Calculated properties

Crystal; Space group; System; Method; Remark; Result
vanadium antimonide V5Sb4; I4/m; -; PBEsol+DMFT; -; "maximum dynamically screened moment of a d shell in the paramagnetic state 0.425 μ_B; max. instantaneous d moment 2.002 μ_B"
Co-Cu compound Co4Cu; I4/m; (100) surface, 8.2 Å film; PBEsol+DMFT; -; "maximum dynamically screened moment of a d shell in the paramagnetic state 1.615 μ_B; max. instantaneous d moment 1.879 μ_B; effective mass enhancement 3.615"
Zr-Ti-Pd compound ZrTiPd; I4mm; -; PBEsol+DMFT; -; "maximum dynamically screened moment of a d shell in the paramagnetic state 0.169 μ_B; max. instantaneous d moment 1.651 μ_B; effective mass enhancement 1.111"
iron germanide Fe3Ge; Fm-3m; -; PBEsol+DMFT; -; "maximum dynamically screened moment of a d shell in the paramagnetic state 2.408 μ_B; max. instantaneous d moment 2.649 μ_B"
Fe-Al compound Fe2Al3; I4/mmm; -; PBEsol+DMFT; -; "maximum dynamically screened moment of a d shell in the paramagnetic state 0.309 μ_B; max. instantaneous d moment 1.627 μ_B"
magnesium yttrium nitride MgY2N; P6_3/mmc; Ni replacing Mg, 1 in 8; PBEsol+DMFT; -; "maximum dynamically screened moment of a d shell in the paramagnetic state 0.005 μ_B; max. instantaneous d moment 0.454 μ_B"
stannite CZTS; -; Nb replacing Sn, 1 in 4; PBEsol+DMFT; -; "maximum dynamically screened moment of a d shell in the paramagnetic state 0.925 μ_B; max. instantaneous d moment 1.794 μ_B"
MnCu4In; P63mc; (10-10) surface, 4.2 Å film; PBEsol+DMFT; -; "maximum dynamically screened moment of a d shell in the paramagnetic state 3.797 μ_B; max. instantaneous d moment 3.875 μ_B"
Nb2GaC MAX phase; P63/mmc; -; PBEsol+DMFT; -; "maximum dynamically screened moment of a d shell in the paramagnetic state 0.060 μ_B; max. instantaneous d moment 1.696 μ_B; effective mass enhancement 1.078"
Cs2TaClBr5; I4mm; vanadium replacing Ta, 1 in 4; PBEsol+DMFT; -; "maximum dynamically screened moment of a d shell in the paramagnetic state 3.077 μ_B; max. instantaneous d moment 3.216 μ_B"
magnesium vanadium oxide MgVO3; Cmcm; Ni replacing vanadium, 25% Ni; PBEsol+DMFT; -; "maximum dynamically screened moment of a d shell in the paramagnetic state 1.764 μ_B; max. instantaneous d moment 1.830 μ_B"
Ir-Co-Ag-Cu compound IrCo3Ag3Cu; P-4m2; neutral antisite Ir on the Cu sublattice, 32-atom cell; PBEsol+DMFT; -; "maximum dynamically screened moment of a d shell in the paramagnetic state 1.706 μ_B; max. instantaneous d moment 1.901 μ_B"
Zr-Mn-Zn compound Zr3Mn2Zn; P4/mmm; (101) surface, 6.0 Å film; PBEsol+DMFT; -; "maximum dynamically screened moment of a d shell in the paramagnetic state 3.589 μ_B; max. instantaneous d moment 3.719 μ_B"
niobium nitride Nb4N5; I4/m; P replacing N (4-fold site), 20% P; PBEsol+DMFT; -; "maximum dynamically screened moment of a d shell in the paramagnetic state 0.048 μ_B; max. instantaneous d moment 1.605 μ_B"
RuNi4Si10; C2/m; -; PBEsol+DMFT; -; "maximum dynamically screened moment of a d shell in the paramagnetic state 0.023 μ_B; max. instantaneous d moment 1.339 μ_B"
manganese nickel phosphide MnNi5P; P4/mmm; -; PBEsol+DMFT; -; "maximum dynamically screened moment of a d shell in the paramagnetic state 3.643 μ_B; max. instantaneous d moment 3.784 μ_B"
Ca-Mn-In compound CaMnIn5; P4/mmm; neutral Ca vacancy, 28-atom cell; PBEsol+DMFT; -; "maximum dynamically screened moment of a d shell in the paramagnetic state 3.373 μ_B; max. instantaneous d moment 3.531 μ_B"
erbium palladium sulfide ErPd3S4; Pm-3n; -; PBEsol+DMFT; -; "maximum dynamically screened moment of a d shell in the paramagnetic state 0.058 μ_B; max. instantaneous d moment 0.827 μ_B"
ruthenium lead oxide RuPb3O6; Cmc2_1; -; PBEsol+DMFT; -; "maximum dynamically screened moment of a d shell in the paramagnetic state 1.212 μ_B; max. instantaneous d moment 1.926 μ_B"
copper metasilicate (CuSiO3); Pmma; -; PBEsol+DMFT; not the ground state; "maximum dynamically screened moment of a d shell in the paramagnetic state 0.867 μ_B; max. instantaneous d moment 0.942 μ_B"
zirconium tantalum carbide Zr3Ta2C5; -; (100)-oriented film, about 14 Å thick ({211} on the underlying cubic axes), with Cr for the outermost Ta; PBEsol+DMFT; -; "maximum dynamically screened moment of a d shell in the paramagnetic state 1.448 μ_B; max. instantaneous d moment 2.327 μ_B"
Co-Pt-Ni compound CoPtNi2; I-4m2; (100) surface, 5.4 Å film; PBEsol+DMFT; -; "maximum dynamically screened moment of a d shell in the paramagnetic state 1.819 μ_B; max. instantaneous d moment 1.965 μ_B"
manganese phosphide Mn3P; -; (001)-oriented film, about 9 Å thick, with Cr for the outermost Mn; PBEsol+DMFT; -; "maximum dynamically screened moment of a d shell in the paramagnetic state 2.847 μ_B; max. instantaneous d moment 3.156 μ_B"
Mg2Ni3In3; P63/mcm; -; PBEsol+DMFT; -; "maximum dynamically screened moment of a d shell in the paramagnetic state 0.043 μ_B; max. instantaneous d moment 0.904 μ_B"